Calculated properties

transition-state theory on ωB97M-V//r2SCAN+rVV10 run on amorphous HfO₂ with 6.7 OH/nm², SiH4 adsorbed, surface cell area 1.19 nm², p = 10 Pa (remark: not checked against measurements; one patch of a glass that a learned potential made) finished: base-10 logarithm of the equilibrium fractional coverage of the intact adsorbate at 250 °C, without reactions = -6.4
transition-state theory on HSE06-D3(BJ)//r2SCAN+rVV10 run on amorphous Si₃N₄ with surface densities of 4.3 NH₂ and 4.3 NH per nm², tricarbonyl(trimethylenemethane)ruthenium adsorbed on a full inhibitor layer of butanoic acid (bound by nPrCOOH + NH2* → C4H7O2* + NH3; 4.3 per nm²), surface cell area 1.16 nm², p = 10 Pa (remark: not checked against measurements; one patch of a glass that a learned potential made; the slab has a lower form; with estimated vibrations) finished: base-10 logarithm of the equilibrium fractional coverage of the intact adsorbate at 250 °C, without reactions = -8.4
transition-state theory on r2SCAN+rVV10 run on amorphous Ta2O5 with 4.7 OH per nm², tetrakis(dimethylamido)hafnium adsorbed on a full inhibitor layer of aniline (bound by aniline + OH* → C6H6N* + H2O; 3.9 per nm²), 1.27 nm² cell, gas at 10 Pa (remark: not checked against measurements; one patch of a glass that a learned potential made; the slab has a lower form; with estimated vibrations) finished: base-10 logarithm of the equilibrium fractional coverage of the intact adsorbate at 250 °C, without reactions = -8.9
transition-state theory on rev-vdW-DF2//r2SCAN+rVV10 run on clean copper (111) surface, methoxo(methyl)bis(methylcyclopentadienyl)hafnium adsorbed on a full inhibitor layer of aniline (bound by aniline → C6H6N* + ½ H2; 5.4 per nm²), surface cell area 1.48 nm², p = 10 Pa (remark: not checked against measurements; with estimated vibrations) finished: base-10 logarithm of the equilibrium fractional coverage of the intact adsorbate at 250 °C, without reactions = -10.5
transition-state theory on r2SCAN+rVV10 run on amorphous Si₂N₂O substrate exposing 1.7 NH₂, 3.4 OH and 3.4 NH sites per square nanometer, Si3H8 adsorbed, surface cell area 1.18 nm², p = 10 Pa (remark: not checked against measurements; one patch of a glass that a learned potential made; the slab has a lower form) finished: base-10 logarithm of the equilibrium fractional coverage of the intact adsorbate at 250 °C, without reactions = -8.4
transition-state theory on HSE06-D3(BJ)//r2SCAN+rVV10 run on model SiOCH: methylated a-SiO₂, 2.8 Si-CH₃ nm⁻², 1.4 OH nm⁻², tricarbonyl(2,3-dimethylbutadiene)ruthenium adsorbed on a full inhibitor layer of acetic acid (bound by AcOH + OH* → C2H3O2* + H2O; 0.7 per nm²), surface cell area 1.45 nm², p = 10 Pa (remark: not checked against measurements; one patch of a glass that a learned potential made; the slab may have a lower form; with estimated vibrations) finished: base-10 logarithm of the equilibrium fractional coverage of the intact adsorbate at 250 °C, without reactions = -8.9
transition-state theory on rev-vdW-DF2//r2SCAN+rVV10 run on amorphous TiO₂ with 4.1 OH/nm², HfCl4 adsorbed on a full inhibitor layer of aniline (bound by aniline + OH* → C6H6N* + H2O; 2.7 per nm²), less one molecule per cell,, surface cell area 1.46 nm², p = 10 Pa (remark: not checked against measurements; one patch of a glass that a learned potential made; with estimated vibrations) finished: base-10 logarithm of the equilibrium fractional coverage of the intact adsorbate at 250 °C, without reactions = 0.0
transition-state theory on r2SCAN+rVV10 run on bare TiN(100), RuO4 adsorbed on a full inhibitor layer of pivalic acid (bound by tBuCOOH → C5H9O2* + ½ H2; 3.9 per nm²), less one molecule per cell,, 1.78 nm² cell, gas at 10 Pa (remark: not checked against measurements; its electronic state is in doubt; with estimated vibrations) finished: base-10 logarithm of the equilibrium fractional coverage of the intact adsorbate at 250 °C, without reactions = 0.0
transition-state theory on optB88-vdW//r2SCAN+rVV10 run on clean molybdenum (110) surface, H2 adsorbed on a full inhibitor layer of benzenethiol (bound by PhSH → C6H5* + S* + ½ H2; 2.0 per nm²), surface cell area 1.54 nm², p = 10 Pa (remark: r2SCAN+rVV10 missed its lab check on layers' densities and losses) finished: base-10 logarithm of the equilibrium fractional coverage of the intact adsorbate at 250 °C, without reactions = -7.5
transition-state theory on optB88-vdW//r2SCAN+rVV10 run on bare Ru(0001), HfCl4 adsorbed on a full inhibitor layer of 3-hexyne (bound by hexyne → C6H9* + ½ H2; 3.2 per nm²), 1.57 nm² cell, gas at 10 Pa (remark: not checked against measurements; with estimated vibrations) finished: base-10 logarithm of the equilibrium fractional coverage of the intact adsorbate at 250 °C, without reactions = -7.9
transition-state theory on optB88-vdW//r2SCAN+rVV10 run on Ge(100)-(2×1), with one H on each dimer atom, butanethiol adsorbed, 1.28 nm² cell, gas at 10 Pa (remark: not checked against measurements) finished: base-10 logarithm of the equilibrium fractional coverage of the intact adsorbate at 250 °C, without reactions = -8.4
transition-state theory on r2SCAN+rVV10 run on clean tungsten (110) surface, Mo(CO)6 adsorbed, surface cell area 1.13 nm², p = 10 Pa (remark: the adsorbed molecule has a nearly broken bond) finished: base-10 logarithm of the equilibrium fractional coverage of the intact adsorbate at 250 °C, without reactions = 0.0
transition-state theory on optB88-vdW//r2SCAN+rVV10 run on amorphous Al₂O₃ with 7.2 OH/nm², chlorotrimethylsilane adsorbed, surface cell area 1.11 nm², p = 10 Pa (remark: not checked against measurements; one patch of a glass that a learned potential made; the slab has a lower form) finished: base-10 logarithm of the equilibrium fractional coverage of the intact adsorbate at 250 °C, without reactions = -5.0
transition-state theory on r2SCAN+rVV10 run on bare (100)-oriented Si₀.₅Ge₀.₅ surface reconstructed into a p(2×2) pattern of tilted dimers, PCl3 adsorbed, surface cell area 1.22 nm², p = 10 Pa (remark: not checked against measurements; one random arrangement of the alloy) finished: base-10 logarithm of the equilibrium fractional coverage of the intact adsorbate at 250 °C, without reactions = -3.0
transition-state theory on optB88-vdW//r2SCAN+rVV10 run on amorphous WO₃ with an OH density of 4.1 nm⁻², as a model of native W oxide, HfCl4 adsorbed on a full inhibitor layer of bis(dimethylamino)dimethylsilane (bound by SiMe2(NMe2)2 + 2 H* → SiC4H13N* + C2H7N; 2.0 per nm²), less one molecule per cell,, surface cell area 1.46 nm², p = 10 Pa (remark: not checked against measurements; one patch of a glass that a learned potential made; with estimated vibrations) finished: base-10 logarithm of the equilibrium fractional coverage of the intact adsorbate at 250 °C, without reactions = 0.0
transition-state theory on rev-vdW-DF2//r2SCAN+rVV10 run on clean platinum (111) surface, tetrakis(dimethylamido)hafnium adsorbed on a full inhibitor layer of trimethoxy(propyl)silane (bound by Si(nPr)(OMe)3 → SiC6H15O3* + ½ H2; 1.8 per nm²), less one molecule per cell,, surface cell area 1.67 nm², p = 10 Pa (remark: not checked against measurements; with estimated vibrations) finished: base-10 logarithm of the equilibrium fractional coverage of the intact adsorbate at 250 °C, without reactions = 0.0
transition-state theory on rev-vdW-DF2//r2SCAN+rVV10 run on clean Si(100)-p(2×2) with buckled dimers, methylsilane adsorbed, surface cell area 1.18 nm², p = 10 Pa (remark: this method missed its lab check on desorption) finished: base-10 logarithm of the equilibrium fractional coverage of the intact adsorbate at 250 °C, without reactions = -6.7